Simulation summary

reaction Co(EtCp)* → Co(cyclo[C(CHCH3)CHCHCHCH])* + H* on Si-terminated CoSi2(111) by optB88-vdW//rev-vdW-DF2 (remark: this method puts whole depositions too far uphill) -> ΔEr (each adsorbed species calculated separately) 0.17 eV
P42/nmc-phase ZrO2 with 12.5% Y and 6.25% Ce cation substitution, compensated by vacancies on 3.12% of the O sites, zero stress, one Zr26Y4Ce2O62 special quasirandom structure (SQS) by r²SCAN+rVV10 (remark: the tetragonal cell is distorted, and is tetragonal only on average) -> mean Z* of Y 3.99 e, mean Z* of Zr 5.41 e, mean Z* of Ce 5.28 e, mean Z* of O -2.70 e
yttrium-doped Hf0.5Zr0.5O2, antipolar orthorhombic phase (Pbca), 6.25% of cation sites doped, 1.56% of oxygen sites vacant as compensation, lattice-matched to the polar phase's (001) plane under 0% biaxial strain, own minimum-energy orientation, cation disorder from a single Hf15Zr15Y2O63 SQS by DFT (PBEsol) (remark: not checked against measurements) -> energy referenced to the polar Pca21 film -8.4 meV per formula unit
elementary step CHNH* → CNH* + H* on the Si-terminated (210) surface of HfSi (cell with b < c < a) by harmonic transition-state theory on optB88-vdW//rev-vdW-DF2 (remark: the same calculation in rev-vdW-DF2 missed its lab check on barriers) -> log10 of the rate constant of the forward reaction in s⁻¹ at 200 °C 5.8, log10 of the rate constant of the forward reaction in s⁻¹ at 300 °C 7.2, log10 of the rate constant of the forward reaction in s⁻¹ at 400 °C 8.2, log10 of the reverse rate coefficient in s⁻¹ per surface site at 300 °C, for unit coverages of the reacting species 9.6
gas-phase dissociative electron attachment e⁻ + Cu(CNMe) → Cu + CNMe⁻ (as loosely held pieces), CNMe: methyl isocyanide by ωB97M-V//ωB97X-D3(BJ) (remark: not checked against measurements) -> thermochemical threshold at 0 K 0.89 eV
saddle point for the gas-phase RuCl4 + H → RuCl3 + HCl abstraction reaction, quartet path by ωB97X-D3(BJ) -> length of the Ru-Cl bond being cleaved 2.32 Å, breaking-bond Ru-Cl MBO 0.82, forming H–Cl bond length 1.76 Å, BO_Mayer(H–Cl) of the forming bond 0.29
GaN (space group P63mc), O on N's site at the threading edge (a-type) dislocation, Burgers vector 1/3⟨11-20⟩, line along [0001], glide plane (1-100), core structure: 5/7 ring, one defect per 10.4 Å of line by HSE06 on r²SCAN geometries (remark: the same calculation in r2SCAN missed its lab check in Si) -> binding energy to the dislocation, positive if they attract, Fermi level 51% of the way up the gap, charge 0 at the core and +1 in the bulk 0.98 eV, binding energy to the dislocation in charge state +1 (positive = attractive) 0.89 eV
gas-phase reaction Ru(CO)3(tBu-dad) → Ru(CO)2(tBu-dad) + CO, tBu-dad: 1,4-di-tert-butyl-1,4-diazabutadiene by a collision-limit estimate on ωB97M-V//PBE0-D3(BJ) (remark: not checked against measurements; the functionals disagree widely; a ground state's spin is unsure) -> upper-bound log10 k(p→∞) at 200 °C, with k in s⁻¹ 5.5, upper-bound log10 k(p→∞) at 300 °C, with k in s⁻¹ 7.7, upper-bound log10 k(p→∞) at 400 °C, with k in s⁻¹ 9.3
isolated neutral Cl–Nb diatomic system, lowest electronic state found, relative to the separated-atom limit by scalar-relativistic MP2 (remark: not checked against measurements) -> potential energy of interaction with the atoms 0.35 Å apart 3490.0 eV, potential energy of interaction with the atoms 0.4 Å apart 2478.9 eV, potential energy of interaction with the atoms 0.45 Å apart 1761.1 eV, potential energy of interaction with the atoms 0.5 Å apart 1285.6 eV, potential energy of interaction with the atoms 0.6 Å apart 743.2 eV, potential energy of interaction with the atoms 0.7 Å apart 460.8 eV
Cu(111) (clean), band of the rock of CH3 bonded to C (mixed with the C-C stretch of CH3 bonded to C; one mode per cell) at the reacting site after the step EtSH → SEt* + H* (EtSH dissociates at a bond to H), simulation cell of 0.9 nm² by rev-vdW-DF2 (remark: not checked against measurements; the product may have lower forms) -> IR intensity per cell from the dynamic dipole normal to the surface 3.6 km/mol
RuO(acac)* → RuO* + acac* on Ru(0001), acac: acetylacetonate by harmonic transition-state theory on optB88-vdW//rev-vdW-DF2 (remark: the same calculation in rev-vdW-DF2 missed its lab check on barriers; close to its periodic image, so may depend on the cell's size; the barrier may be too low, as DFT didn't follow the whole path) -> log10 of the rate constant of the forward reaction in s⁻¹ at 200 °C 5.3, log10 of the rate constant of the forward reaction in s⁻¹ at 300 °C 6.6, log10 of the rate constant of the forward reaction in s⁻¹ at 400 °C 7.6, log10 of the reverse rate coefficient in s⁻¹ per surface site at 300 °C, for unit coverages of the reacting species 7.3
(0001)-oriented wurtzite GaN between shorted (111)-oriented platinum electrodes, 8 cation planes in the film, lattice mismatch taken up by straining the fcc platinum, sharp-interface monodomain model by PBEsol with a finer k-mesh on r²SCAN+rVV10 geometries (remark: the same calculation in HSE06 missed its lab check; in GaN, electron barriers came out too high and hole barriers too low) -> EC − EF at the interface that the polarisation points away from 1.13 eV, EC − EF at the interface that the polarisation points towards 1.22 eV, φBp at the interface where P points from the electrode into the film 0.78 eV, p-type SBH (polarization into the interface) 0.69 eV
N dangling bond (backed by two Si) with Se in place of the N near the interface of SiO2 on Si3N4, in the amorphous Si3N4, 6.0 Å away from interface 2 by r2SCAN meta-GGA (remark: one site in one model; not checked against measurements) -> passivation reaction energy (negative if exothermic) exchanging atoms with trigonal Se and N2 molecules (Fermi level at mid-gap of amorphous Si3N4) 1.22 eV
amorphous In-Ga oxide (In:Ga = 1:2), O atom (bonded to 1 In and 2 Ga at 1.87 to 2.16 Å), defect-free, quenched sample 1 by r2SCAN meta-GGA (remark: such values missed their lab check; a learned potential made the glass) -> oxygen-17 quadrupolar coupling C_Q 2.90 MHz, quadrupolar asymmetry 0.50
ordered Ge0.25Si0.75 (space group P-4m2), K_Ge center, atomically ordered alloy by HSE06 hybrid DFT -> distance between K and its nearest neighbor Si in the +1 charge state 2.94 Å, K displacement from the ideal lattice site, charge state +1 1.19 Å, distance between K and its nearest neighbor Si in the 0 charge state 2.94 Å, K displacement from the ideal lattice site, charge state 0 1.10 Å, distance between K and its nearest neighbor Si in the -1 charge state 3.03 Å, K displacement from the ideal lattice site, charge state -1 1.11 Å
CH3C(CH)CH3/Mo(110) by optB88-vdW//rev-vdW-DF2 (remark: the same calculation in rev-vdW-DF2 missed its lab check) -> formation energy relative to CH4(g) and H2(g) 2.05 eV
porous OSG (SiCOH) with CH3/Si = 2/3 (Si27C18O45H54 cell), reaction Si-O + H2 → Si-H + H-O of one molecule with one Si-O bond, for one 1.62 Å Si–O bond selected for low transition-state energy, attacked Si coordinated by 3 O and 1 C, leaving O by 2 Si, Si–O–Si angle 136° by r²SCAN on r²SCAN+rVV10 geometries (remark: barely checked against measurements; the glass is a bond-switching model; probably about 0.2 eV too low, to judge by coupled cluster on molecules) -> ΔE‡ (relative to the separated gas molecule and glass) 2.58 eV, energy barrier relative to the most stable pre-reaction complex at the bond 2.61 eV
amorphous InGaZnO_x (In/Ga/Zn molar ratio 4/1/1), O atom (bonded to 3 In and 1 Zn; 3.65 Å from the defect) at an O vacancy (charge 0; the missing O was bonded to 1 In, 1 Ga and 2 Zn; nearest metals Ga at 1.6 Å, In at 1.7 Å, Zn at 2.4 Å, Zn at 2.5 Å and Zn at 3.5 Å) by LAK on r²SCAN geometries (remark: such values missed their lab check; a learned potential made the glass) -> oxygen-17 quadrupolar coupling C_Q 2.41 MHz
SiGe (F-43m) with In on 1.56% of the Ge sites (3.7×10²⁰ cm⁻³), ordered alloy, periodic array of neutral dopants, at the undoped r2SCAN lattice by r2SCAN meta-GGA (remark: not checked against measurements) -> spin-orbit correction to the Fermi level's depth below the valence band maximum of the undoped host with rigid bands at the same hole density 0.053 eV
Si(111) terminated with one H per outermost Si atom, etch step (*Si)Si(OH)3 + HF(g) → *SiH + SiF(OH)3(g) (HF breaking the last Si-Si back bond; once the site has reacted with 2 H2O), cell area 1.15 nm² by r²SCAN+rVV10 -> product-state length of the new Si-H bond 1.47 Å
rock salt AlN with Mg on 4.17% of the cation sites and Hf on 4.17% of the cation sites, stress-free, one quasi-random Al44Mg2Hf2N48 cell by DFT (PBEsol) (remark: the same calculation in r2SCAN+rVV10 missed its lab check) -> energy referenced to the wurtzite polymorph 178.0 meV per formula unit
monoclinic (P21/c) ZrO2 with La on 12.5% of the cation sites, Ge on 6.25% of the cation sites and compensating vacancies on 3.12% of the O sites, stress-free, one quasi-random Zr26La4Ge2O62 cell by HSE06 on r²SCAN+rVV10 geometries (remark: not checked against measurements; the polar phase is strongly distorted; a more distorted form of the stress-free polar phase is lower) -> top of the occupied states relative to that of the polar Pca2_1 phase, anion-aligned 0.06 eV, conduction band edge relative to that of the polar Pca21 phase, with levels aligned at the anions 0.10 eV
iridium fluoride (IrF4) (space group Fdd2) by RPBE//rev-vdW-DF2 (remark: not checked against measurements; open d shells are described poorly without a U) -> formation energy per atom -1.27 eV per atom
indium zinc oxide (amorphous, 1 In per 3 Zn), Zn atom (bonded to 4 O; 2.95 Å from the defect) at an O vacancy (charge +2; the missing O was bonded to 3 In and 1 Zn; nearest metals In at 2.0 Å, In at 2.2 Å, In at 2.6 Å, Zn at 2.8 Å and Zn at 2.9 Å) by r2SCAN meta-GGA (remark: not checked against measurements; a learned potential made the glass; includes a lasting rearrangement of the glass; without the cell's charged background, about 0.2 eV higher per unit of positive charge; with the core hole its sign may differ) -> ΔEB(Zn 1s, initial state) with respect to the pristine-film Zn average 0.25 eV, defect-induced initial-state shift in the Zn 1s binding energy of the same atom 0.28 eV